DFT results

TlFeO3 (space group R3m) | r²SCAN | formation energy from the elements -1.20 eV per atom
Ge$_{3}$SiO$_{8}$ (space group Cmmm) | r²SCAN | formation energy from the elements -2.07 eV per atom
SnIr$_{2}$O$_{7}$ (space group C2/c) | r2SCAN+rVV10 | formation energy from the elements -1.12 eV per atom
ZnPtO$_{2}$ (space group R$\bar{3}$m) | r²SCAN | formation energy from the elements -0.93 eV per atom